At the LAK on r²SCAN geometries level, vanadium-doped silicon (Fd-3m) with a substitutional dopant concentration of 7.7×10²⁰ cm⁻³ (1.56 at.%) (periodic dopants in charge state q = 0, undoped lattice parameters from r2SCAN, w/o SOC) (remark: not checked against measurements) shows a VBM shift upon doping, with host-core alignment of -0.109 eV, a spectral weight retained by the valence band edge of 88 %, an atom-projected weight of V at the valence band edge EV of 12 % and a VBM spin splitting (minority − majority) of 0.070 eV. At the r2SCAN level, Al-site-doped AlSb (F-43m) with 5.4×10²⁰ Be atoms per cm³ (3.12% of that sublattice) (non-SOC calculation, ordered array of charge-neutral dopants, undoped r2SCAN+rVV10 cell parameters) (remark: not checked against measurements) shows a VBM shift upon doping, with host-core alignment of 0.071 eV, a spectral weight retained by the valence band edge of 99 %, an atom-projected weight of Be at the valence band edge EV of 0.6 %, a conduction-band shift ΔEc relative to the undoped crystal, aligned at the host cores of 0.053 eV, a conduction-band-edge spectral weight after doping of 100 % and a Be character at the bottom of the conduction band of 0.6 %. At the HSE06 on r²SCAN geometries level, Si-doped AlSb (F-43m, 6.25% of Sb sites substituted, 1.1×10²¹ cm⁻³) (non-SOC calculation, ordered array of charge-neutral dopants, undoped r2SCAN+rVV10 cell parameters) (remark: not checked against measurements) shows a VBM shift upon doping, with host-core alignment of 0.131 eV, a spectral weight retained by the valence band edge of 99 %, an atom-projected weight of Si at the valence band edge EV of 3.6 %, a conduction-band shift ΔEc relative to the undoped crystal, aligned at the host cores of 0.062 eV, a conduction-band-edge spectral weight after doping of 99 % and a Si character at the bottom of the conduction band of 1.4 %. According to LAK on r²SCAN geometries, β-Ga2O3 (C2/m) with Lu on 1.67% of the Ga sites (6.3×10²⁰ cm⁻³) (periodic array of neutral dopants, site beside 6 O, at the undoped r2SCAN lattice, no spin-orbit coupling) (remark: not checked against measurements) has a VBM shift upon doping, with host-core alignment of -0.008 eV, a spectral weight retained by the valence band edge of 99 %, an atom-projected weight of Lu at the valence band edge EV of 0.1 %, a conduction-band shift ΔEc relative to the undoped crystal, aligned at the host cores of 0.056 eV, a conduction-band-edge spectral weight after doping of 98 % and a Lu character at the bottom of the conduction band of 0.5 %. At the r2SCAN level, Al-site-doped AlSb (F-43m) with 2.7×10²⁰ Sn atoms per cm³ (1.56% of that sublattice) (non-SOC calculation, ordered array of charge-neutral dopants, undoped r2SCAN+rVV10 cell parameters) (remark: not checked against measurements) shows a VBM shift upon doping, with host-core alignment of -0.011 eV, a spectral weight retained by the valence band edge of 100 % and an atom-projected weight of Sn at the valence band edge EV of 0.4 %. At the r²SCAN on r²SCAN+rVV10 geometries level, 2H-WSe2 (P63/mmc) with a substitutional Mo_W density of 6.7×10²⁰ cm⁻³ (4.17% of the W sublattice) (layered crystal in bulk form, neutral dopant superlattice, r2SCAN+rVV10 cell parameters of the undoped host, SOC excluded) (remark: not checked against measurements) shows a VBM shift upon doping, with host-core alignment of -0.004 eV, a spectral weight retained by the valence band edge of 100 %, an atom-projected weight of Mo at the valence band edge EV of 4.1 %, a conduction-band shift ΔEc relative to the undoped crystal, aligned at the host cores of -0.010 eV, a conduction-band-edge spectral weight after doping of 99 % and a Mo character at the bottom of the conduction band of 7.7 %. According to LAK on r²SCAN geometries, In-site-doped In2O3 (Ia-3) with [Y]/([Y] + [In]) = 1.56% (4.8×10²⁰ cm⁻³) (periodic neutral impurity centers of point group 2, first coordination shell of 6 O, pristine r2SCAN lattice vectors, non-SOC calculation) (remark: not checked against measurements; another form is close in energy, and other methods may prefer it) has a VBM shift upon doping, with host-core alignment of -0.007 eV, a spectral weight retained by the valence band edge of 98 %, an atom-projected weight of Y at the valence band edge EV of 0.0 %, a conduction-band shift ΔEc relative to the undoped crystal, aligned at the host cores of 0.048 eV, a conduction-band-edge spectral weight after doping of 98 % and an Y character at the bottom of the conduction band of 0.3 %. According to LAK on r²SCAN geometries, Zr-doped GaN (P63mc, 2.78% of Ga sites substituted, 1.2×10²¹ cm⁻³) (periodic dopants in charge state q = 0, undoped lattice parameters from r2SCAN, w/o SOC) (remark: not checked against measurements) has a VBM shift upon doping, with host-core alignment of -0.071 eV, a spectral weight retained by the valence band edge of 92 %, an atom-projected weight of Zr at the valence band edge EV of 0.3 %, a conduction-band shift ΔEc relative to the undoped crystal, aligned at the host cores of -0.010 eV, a conduction-band-edge spectral weight after doping of 97 % and a Zr character at the bottom of the conduction band of 0.5 %. At the HSE06 on r²SCAN geometries level, α-Ga2O3 (R-3c) doped with Nb on 6.25% of the Ga sites (2.6×10²¹ cm⁻³) (periodic dopants in charge state q = 0, undoped lattice parameters from r2SCAN, w/o SOC) (remark: not checked against measurements) shows a VBM shift upon doping, with host-core alignment of -0.082 eV, a spectral weight retained by the valence band edge of 94 %, an atom-projected weight of Nb at the valence band edge EV of 0.2 %, a VBM spin splitting (minority − majority) of 0.017 eV, a conduction-band shift ΔEc relative to the undoped crystal, aligned at the host cores of 0.220 eV and a conduction-band-edge spectral weight after doping of 93 %. At the LAK on r²SCAN geometries level, B-doped InP (F-43m, 6.25% of In sites substituted, 1.2×10²¹ cm⁻³) (non-SOC calculation, ordered array of charge-neutral dopants, undoped r2SCAN+rVV10 cell parameters) (remark: not checked against measurements) shows a VBM shift upon doping, with host-core alignment of 0.007 eV, a spectral weight retained by the valence band edge of 91 %, an atom-projected weight of B at the valence band edge EV of 0.7 %, a conduction-band shift ΔEc relative to the undoped crystal, aligned at the host cores of -0.275 eV, a conduction-band-edge spectral weight after doping of 90 % and a B character at the bottom of the conduction band of 3.8 %. According to TASK on r²SCAN geometries, 3C-SiC (F-43m) with V on 3.12% of the Si sites (1.5×10²¹ cm⁻³) (periodic array of neutral dopants, at the undoped r2SCAN lattice, site symmetry -42m, no spin-orbit coupling) (remark: not checked against measurements; another form is close in energy, and other methods may prefer it) has a VBM shift upon doping, with host-core alignment of -0.116 eV, a spectral weight retained by the valence band edge of 94 %, an atom-projected weight of V at the valence band edge EV of 2.5 %, a VBM spin splitting (minority − majority) of 0.013 eV, a conduction-band shift ΔEc relative to the undoped crystal, aligned at the host cores of -0.011 eV and a conduction-band-edge spectral weight after doping of 88 %. According to r2SCAN, Si (Fd-3m) with Se on 1.56% of the Si sites (7.7×10²⁰ cm⁻³) (periodic array of neutral dopants, at the undoped r2SCAN lattice, no spin-orbit coupling) (remark: not checked against measurements; its carriers are neither clearly free nor bound) has a VBM shift upon doping, with host-core alignment of -0.095 eV, a spectral weight retained by the valence band edge of 97 % and an atom-projected weight of Se at the valence band edge EV of 1.9 %. According to r2SCAN, Sb-doped GaAs (F-43m, 6.25% of As sites substituted, 1.4×10²¹ cm⁻³) (periodic dopants in charge state q = 0, undoped lattice parameters from r2SCAN, w/o SOC) (remark: not checked against measurements) has a VBM shift upon doping, with host-core alignment of 0.079 eV, a spectral weight retained by the valence band edge of 97 %, an atom-projected weight of Sb at the valence band edge EV of 10 %, a conduction-band shift ΔEc relative to the undoped crystal, aligned at the host cores of 0.087 eV, a conduction-band-edge spectral weight after doping of 94 % and a Sb character at the bottom of the conduction band of 1.8 %. According to HSE06 on r²SCAN geometries, α-Ga2O3 (R-3c) doped with H on 2.08% of the O sites (1.3×10²¹ cm⁻³) (periodic dopants in charge state q = 0, undoped lattice parameters from r2SCAN, w/o SOC) (remark: not checked against measurements) has a VBM shift upon doping, with host-core alignment of -0.039 eV, a spectral weight retained by the valence band edge of 93 %, an atom-projected weight of H at the valence band edge EV of 1.0 %, a conduction-band shift ΔEc relative to the undoped crystal, aligned at the host cores of 0.046 eV, a conduction-band-edge spectral weight after doping of 94 % and a H character at the bottom of the conduction band of 1.3 %. At the TASK on r²SCAN geometries level, Ga-site-doped GaAs (F-43m) with 3.4×10²⁰ Sc atoms per cm³ (1.56% of that sublattice) (periodic dopants in charge state q = 0, undoped lattice parameters from r2SCAN, w/o SOC) (remark: not checked against measurements) shows a VBM shift upon doping, with host-core alignment of -0.035 eV, a spectral weight retained by the valence band edge of 98 %, an atom-projected weight of Sc at the valence band edge EV of 1.5 %, a conduction-band shift ΔEc relative to the undoped crystal, aligned at the host cores of 0.022 eV, a conduction-band-edge spectral weight after doping of 95 % and a Sc character at the bottom of the conduction band of 0.0 %. At the r2SCAN level, crystalline InGaZnO4 (R3m) containing 7.7×10²⁰ cm⁻³ of substitutional La on 6.25% of the In positions (non-SOC calculation, crystal with distinct Ga and Zn layers, ordered array of charge-neutral dopants, undoped lattice constants from r2SCAN) (remark: not checked against measurements) shows a VBM shift upon doping, with host-core alignment of 0.008 eV, a spectral weight retained by the valence band edge of 98 %, an atom-projected weight of La at the valence band edge EV of 0.1 %, a conduction-band shift ΔEc relative to the undoped crystal, aligned at the host cores of 0.095 eV, a conduction-band-edge spectral weight after doping of 96 % and a La character at the bottom of the conduction band of 0.2 %. According to LAK on r²SCAN geometries, Zn-doped SiGe (F-43m, 6.25% of Ge sites substituted, 1.5×10²¹ cm⁻³) (ordered alloy supercell, periodic charge-neutral doping, pristine r2SCAN lattice constants, SOC not included) (remark: not checked against measurements) has a VBM shift upon doping, with host-core alignment of 0.403 eV, a spectral weight retained by the valence band edge of 84 %, an atom-projected weight of Zn at the valence band edge EV of 9.1 %, a conduction-band shift ΔEc relative to the undoped crystal, aligned at the host cores of 0.174 eV, a conduction-band-edge spectral weight after doping of 97 % and a Zn character at the bottom of the conduction band of 2.0 %. According to HSE06 on r²SCAN geometries, Te-site-doped ZnTe (F-43m) with 5.6×10²⁰ I atoms per cm³ (3.12% of that sublattice) (non-SOC calculation, ordered array of charge-neutral dopants, undoped r2SCAN+rVV10 cell parameters) (remark: not checked against measurements) has a VBM shift upon doping, with host-core alignment of -0.063 eV, a spectral weight retained by the valence band edge of 98 %, an atom-projected weight of I at the valence band edge EV of 1.0 %, a conduction-band shift ΔEc relative to the undoped crystal, aligned at the host cores of -0.079 eV, a conduction-band-edge spectral weight after doping of 97 % and an I character at the bottom of the conduction band of 1.9 %. According to LAK on r²SCAN geometries, Sb-site-doped InSb (F-43m) with 4.5×10²⁰ Ge atoms per cm³ (3.12% of that sublattice) (non-SOC calculation, ordered array of charge-neutral dopants, undoped r2SCAN+rVV10 cell parameters) (remark: not checked against measurements) has a VBM shift upon doping, with host-core alignment of 0.057 eV, a spectral weight retained by the valence band edge of 99 %, an atom-projected weight of Ge at the valence band edge EV of 2.5 %, a conduction-band shift ΔEc relative to the undoped crystal, aligned at the host cores of 0.022 eV, a conduction-band-edge spectral weight after doping of 100 % and a Ge character at the bottom of the conduction band of 1.6 %. At the r2SCAN level, crystalline InGaZnO4 (R3m) containing 4.9×10²⁰ cm⁻³ of substitutional Sb on 4% of the In positions (non-SOC calculation, crystal with distinct Ga and Zn layers, ordered array of charge-neutral dopants, undoped lattice constants from r2SCAN) (remark: not checked against measurements) shows a VBM shift upon doping, with host-core alignment of -0.004 eV, a spectral weight retained by the valence band edge of 100 % and an atom-projected weight of Sb at the valence band edge EV of 0.0 %. At the r²SCAN on r²SCAN+rVV10 geometries level, 2H-MoSe2 (P63/mmc) with C on 2.08% of the Se sites (6.7×10²⁰ cm⁻³) (bulk layered crystal, periodic array of neutral dopants, at the undoped r2SCAN+rVV10 lattice, no spin-orbit coupling) (remark: not checked against measurements) shows a VBM shift upon doping, with host-core alignment of -0.141 eV, a spectral weight retained by the valence band edge of 79 %, an atom-projected weight of C at the valence band edge EV of 3.0 %, a conduction-band shift ΔEc relative to the undoped crystal, aligned at the host cores of -0.004 eV, a conduction-band-edge spectral weight after doping of 91 % and a C character at the bottom of the conduction band of 1.4 %. At the TASK on r²SCAN geometries level, Zn2SnO4 (P4122):W_Sn 12.5%, 1.5×10²¹ cm⁻³ (periodic dopants in charge state q = 0, undoped lattice parameters from r2SCAN, w/o SOC) (remark: not checked against measurements) shows a VBM shift upon doping, with host-core alignment of -0.010 eV, a spectral weight retained by the valence band edge of 98 %, an atom-projected weight of W at the valence band edge EV of 0.2 %, a VBM spin splitting (minority − majority) of 0.009 eV, a conduction-band shift ΔEc relative to the undoped crystal, aligned at the host cores of 0.143 eV and a conduction-band-edge spectral weight after doping of 89 %. According to TASK on r²SCAN geometries, InP (F-43m) with F on 3.12% of the P sites (6.1×10²⁰ cm⁻³) (periodic array of neutral dopants, at the undoped r2SCAN+rVV10 lattice, site symmetry mm2, no spin-orbit coupling) (remark: not checked against measurements; another form is close in energy, and other methods may prefer it) has a VBM shift upon doping, with host-core alignment of -0.058 eV, a spectral weight retained by the valence band edge of 88 %, an atom-projected weight of F at the valence band edge EV of 0.3 %, a conduction-band shift ΔEc relative to the undoped crystal, aligned at the host cores of 0.108 eV, a conduction-band-edge spectral weight after doping of 84 % and a F character at the bottom of the conduction band of 0.1 %. According to r2SCAN, Si-doped AlN (P63mc, 2.78% of Al sites substituted, 1.3×10²¹ cm⁻³) (periodic neutral dopants, r2SCAN lattice of the undoped material, dopant site symmetry m, SOC not included) (remark: not checked against measurements; another form is close in energy, and other methods may prefer it) has a VBM shift upon doping, with host-core alignment of -0.026 eV, a spectral weight retained by the valence band edge of 98 %, an atom-projected weight of Si at the valence band edge EV of 0.2 % and a VBM spin splitting (minority − majority) of 0.010 eV. According to HSE06 on r²SCAN geometries, 4H-SiC (P63mc) doped with sulfur to 3.0×10²¹ cm⁻³ (6.25% of the silicon sites) (dopants: neutral and periodic, site: quasi-cubic, neighbors: 4 C, lattice: undoped r2SCAN, site symmetry: m, SOC: off) (remark: not checked against measurements) has a VBM shift upon doping, with host-core alignment of 0.016 eV, a spectral weight retained by the valence band edge of 84 %, an atom-projected weight of S at the valence band edge EV of 3.9 %, a conduction-band shift ΔEc relative to the undoped crystal, aligned at the host cores of -0.034 eV, a conduction-band-edge spectral weight after doping of 89 % and a S character at the bottom of the conduction band of 9.1 %. According to LAK on r²SCAN+rVV10 geometries, 2H-WS2 (P63/mmc) with Ge on 2.08% of the S sites (7.7×10²⁰ cm⁻³) (bulk layered crystal, periodic array of neutral dopants, at the undoped r2SCAN+rVV10 lattice, site symmetry 3m, no spin-orbit coupling) (remark: not checked against measurements; another form is close in energy, and other methods may prefer it) has a VBM shift upon doping, with host-core alignment of 0.067 eV, a spectral weight retained by the valence band edge of 92 %, an atom-projected weight of Ge at the valence band edge EV of 3.2 %, a VBM spin splitting (minority − majority) of 0.080 eV, a conduction-band shift ΔEc relative to the undoped crystal, aligned at the host cores of 0.013 eV and a conduction-band-edge spectral weight after doping of 98 %. At the r2SCAN level, cerium-doped R3m InGaZnO4 with a dopant concentration of 1.4×10²¹ cm⁻³ (11.1% of the indium sites) (non-SOC calculation, crystal with distinct Ga and Zn layers, ordered array of charge-neutral dopants, undoped lattice constants from r2SCAN) (remark: not checked against measurements; dopant states pin the Fermi level, so the carrier count is an estimate) shows a VBM shift upon doping, with host-core alignment of 0.005 eV, a spectral weight retained by the valence band edge of 98 %, an atom-projected weight of Ce at the valence band edge EV of 0.1 %, a VBM spin splitting (minority − majority) of 0.001 eV, a conduction-band shift ΔEc relative to the undoped crystal, aligned at the host cores of 0.150 eV and a conduction-band-edge spectral weight after doping of 93 %. At the LAK on r²SCAN geometries level, Tl-doped GaAs (F-43m, 6.25% of Ga sites substituted, 1.4×10²¹ cm⁻³) (periodic dopants in charge state q = 0, undoped lattice parameters from r2SCAN, w/o SOC) (remark: not checked against measurements) shows a VBM shift upon doping, with host-core alignment of 0.071 eV, a spectral weight retained by the valence band edge of 96 %, an atom-projected weight of Tl at the valence band edge EV of 3.2 %, a conduction-band shift ΔEc relative to the undoped crystal, aligned at the host cores of -0.033 eV, a conduction-band-edge spectral weight after doping of 99 % and a Tl character at the bottom of the conduction band of 4.9 %. At the TASK on r²SCAN geometries level, 3C-SiC:Pb (F-43m, 1.56% of Si sites, [Pb] = 7.6×10²⁰ cm⁻³) (periodic dopants in charge state q = 0, undoped lattice parameters from r2SCAN, w/o SOC) (remark: not checked against measurements) shows a VBM shift upon doping, with host-core alignment of 0.045 eV, a spectral weight retained by the valence band edge of 87 %, an atom-projected weight of Pb at the valence band edge EV of 3.5 %, a conduction-band shift ΔEc relative to the undoped crystal, aligned at the host cores of 0.036 eV, a conduction-band-edge spectral weight after doping of 98 % and a Pb character at the bottom of the conduction band of 1.5 %. At the r2SCAN level, 3C-SiC:Ti (F-43m, 1.56% of Si sites, [Ti] = 7.6×10²⁰ cm⁻³) (periodic dopants in charge state q = 0, undoped lattice parameters from r2SCAN, w/o SOC) (remark: not checked against measurements) shows a VBM shift upon doping, with host-core alignment of -0.045 eV, a spectral weight retained by the valence band edge of 98 %, an atom-projected weight of Ti at the valence band edge EV of 1.0 %, a conduction-band shift ΔEc relative to the undoped crystal, aligned at the host cores of 0.006 eV, a conduction-band-edge spectral weight after doping of 95 % and a Ti character at the bottom of the conduction band of 3.5 %. According to LAK on r²SCAN+rVV10 geometries, 2H-MoTe2 (P63/mmc) with a substitutional Ta_Mo density of 2.6×10²⁰ cm⁻³ (2% of the Mo sublattice) (layered crystal in bulk form, neutral dopant superlattice, r2SCAN+rVV10 cell parameters of the undoped host, SOC excluded) (remark: not checked against measurements) has a VBM shift upon doping, with host-core alignment of 0.031 eV, a spectral weight retained by the valence band edge of 94 %, an atom-projected weight of Ta at the valence band edge EV of 2.0 %, a conduction-band shift ΔEc relative to the undoped crystal, aligned at the host cores of 0.013 eV, a conduction-band-edge spectral weight after doping of 99 % and a Ta character at the bottom of the conduction band of 0.4 %. At the r2SCAN level, bromine-doped R3m InGaZnO4 with a dopant concentration of 3.1×10²¹ cm⁻³ (6.25% of the oxygen sites) (Ga and Zn on distinct layers, neutral supercell dopants, site coordinated by 1 Ga + 3 Zn, host r2SCAN lattice constants, 3m site symmetry, SOC neglected) (remark: not checked against measurements; the structure may be peculiar to so small a cell) shows a VBM shift upon doping, with host-core alignment of -0.381 eV, a spectral weight retained by the valence band edge of 68 %, an atom-projected weight of Br at the valence band edge EV of 11 %, a conduction-band shift ΔEc relative to the undoped crystal, aligned at the host cores of -0.139 eV, a conduction-band-edge spectral weight after doping of 90 % and a Br character at the bottom of the conduction band of 1.6 %.